Computed values

[vdW-DF2] Ba3P2O8 in R-3m, Sc substituting for Ba (6-fold site), 8.33% Sc (remark: doubtful: the cells may differ in a second way, such as a distortion that only some of them made, so their differences needn't come from the stated change): max. atomic spin moment m_s = 0.793 μB
[HISS] CoMnO4 in C2/m: max. atomic spin moment m_s = 2.829 μB
[PBEsol+U] CrLi2Cl4 in C2/c (remark: not the ground state): max. atomic spin moment m_s = 3.748 μB
[DFT-HSE06] MoCs2OBr5 (100) surface in I4mm, 3.7 Å slab: max. atomic spin moment m_s = 0.479 μB
[DFT-r2SCAN] hexagonal TbH3O3 (0001) surface, 7.0 Å slab: max. atomic spin moment m_s = 5.937 μB
[HISS] Fe2ScBa3O9 in P-3m1: max. atomic spin moment m_s = 3.551 μB
[DFT-PBEsol] CrOF3 in P41, neutral F vacancy (site 2 of 3), 40-atom cell (remark: doubtful: two programs disagree under PBEsol): max. atomic spin moment m_s = 1.446 μB
[DFT-HSE06] SrNi4O8 in R-3m: max. atomic spin moment m_s = 1.675 μB